Simulation summary

formula & system & method & remark & result \\
\hline
In-Ga-Zn oxide (amorphous, 1:4:1 metal atomic ratio) & O atom (bonded to 1 In and 2 Ga; 3.16 Å from the defect) at an O vacancy holding one H (charge +1; as H on metal; the missing O was bonded to 1 In, 1 Ga and 1 Zn; nearest metals Ga at 1.9 Å, In at 2.1 Å, Zn at 2.2 Å, Ga at 3.5 Å and Zn at 3.6 Å) & DFT (r2SCAN) & such values missed their lab check; a learned potential made the glass & quadrupole coupling C_Q of ¹⁷O 4.82 MHz; field-gradient asymmetry η 0.28 \\
a-In-Ga-O (cation ratio In:Ga = 2:1) & O atom (bonded to 3 In and 1 Ga at 2.05 to 2.53 Å), defect-free, quenched sample 6 & HSE06 on r²SCAN geometries & such values missed their lab check; a learned potential made the glass & quadrupole coupling C_Q of ¹⁷O 4.28 MHz \\
a-Ga-Zn-O (cation ratio Ga:Zn = 2:1) & O atom (bonded to 2 Ga and 1 Zn; 2.80 Å from the defect) at an O vacancy holding one H (charge -1; as H on metal; the missing O was bonded to 3 Ga; nearest metals Ga at 1.5 Å, Ga at 2.0 Å, Zn at 2.7 Å, Ga at 2.8 Å and Zn at 3.4 Å) & DFT (r2SCAN) & such values missed their lab check; a learned potential made the glass; metals trap two of the electrons & quadrupole coupling C_Q of ¹⁷O 5.37 MHz; field-gradient asymmetry η 0.56 \\
a-In-Zn-O (cation ratio In:Zn = 1:5) & O atom (bonded to 4 Zn at 1.95 to 2.06 Å), defect-free, quenched sample 5 & HSE06 on r²SCAN geometries & such values missed their lab check; a learned potential made the glass & quadrupole coupling C_Q of ¹⁷O -2.94 MHz \\
In-Ga-Zn oxide (amorphous, 3:2:1 metal atomic ratio) & O atom (bonded to 1 In and 2 Ga; 2.99 Å from the defect) at an O vacancy holding two H (charge 0; as two H on metals; the missing O was bonded to 1 In and 2 Ga; nearest metals Ga at 2.1 Å, In at 2.1 Å, Ga at 2.4 Å, Ga at 3.2 Å and In at 3.7 Å) & HSE06 on r²SCAN geometries & such values missed their lab check; a learned potential made the glass & quadrupole coupling C_Q of ¹⁷O 5.41 MHz \\
In-Ga-Zn oxide (amorphous, 2:3:1 metal atomic ratio) & O atom (bonded to 2 Ga; 2.65 Å from the defect) at interstitial H (charge -1; as H on metal; nearest metals Ga at 1.6 Å, In at 2.0 Å, Zn at 3.0 Å, Ga at 3.1 Å and In at 3.5 Å) & HSE06 on r²SCAN geometries & such values missed their lab check; a learned potential made the glass; usually not the lowest form at this charge; includes a lasting rearrangement of the glass; the sign means little, as η is near 1 & quadrupole coupling C_Q of ¹⁷O -4.89 MHz \\
a-In-Zn-O (cation ratio In:Zn = 1:2) & O atom (bonded to 2 In and 2 Zn; 2.81 Å from the defect) at an O vacancy (charge +2; the missing O was bonded to 3 Zn; nearest metals Zn at 2.1 Å, Zn at 2.2 Å, Zn at 2.8 Å, Zn at 2.8 Å and Zn at 3.2 Å) & LAK on r²SCAN geometries & such values missed their lab check; a learned potential made the glass & quadrupole coupling C_Q of ¹⁷O 4.60 MHz \\
amorphous In-Ga oxide (In:Ga = 1:1) & O atom (bonded to 2 In and 1 Ga at 1.83 to 2.11 Å), defect-free, quenched sample 7 & DFT (r2SCAN) & such values missed their lab check; a learned potential made the glass & quadrupole coupling C_Q of ¹⁷O 3.72 MHz; field-gradient asymmetry η 0.28 \\
a-In-Ga-O (cation ratio In:Ga = 1:2) & O atom (bonded to 1 In and 2 Ga at 1.86 to 2.21 Å), defect-free, quenched sample 7 & DFT (r2SCAN) & such values missed their lab check; a learned potential made the glass & quadrupole coupling C_Q of ¹⁷O 4.03 MHz; field-gradient asymmetry η 0.24 \\
a-In-Zn-O (cation ratio In:Zn = 1:3) & O atom (bonded to 2 In and 2 Zn; 3.33 Å from the defect) at an O vacancy with one H 3.7 Å away (charge -1; as H on metal; the missing O was bonded to 4 Zn; the metals nearest to the vacant site are Zn at 1.3 Å, Zn at 1.7 Å, Zn at 1.7 Å, Zn at 2.8 Å and In at 3.3 Å) & LAK on r²SCAN geometries & such values missed their lab check; a learned potential made the glass; it may ionize in a larger cell; metals trap two of the electrons, and in HSE06 such forms are almost never as stable as charge +1; includes a lasting rearrangement of the glass & quadrupole coupling C_Q of ¹⁷O 1.87 MHz \\
a-Ga-Zn-O (cation ratio Ga:Zn = 5:1) & O atom (bonded to 2 Ga and 1 Zn; 1.94 Å from the defect) at interstitial H (charge -1; as a hydroxyl; nearest metals Ga at 2.5 Å, Zn at 2.5 Å, Ga at 2.6 Å, Ga at 2.7 Å and Ga at 2.9 Å) & HSE06 on r²SCAN geometries & such values missed their lab check; a learned potential made the glass; metals trap two of the electrons & quadrupole coupling C_Q of ¹⁷O 5.18 MHz \\
amorphous In-Ga-Zn oxide (In:Ga:Zn = 5:1:6) & O atom (bonded to 1 In and 3 Zn at 1.90 to 2.38 Å), defect-free, quenched sample 7 & DFT (r2SCAN) & such values missed their lab check; a learned potential made the glass & quadrupole coupling C_Q of ¹⁷O -2.65 MHz; field-gradient asymmetry η 0.26 \\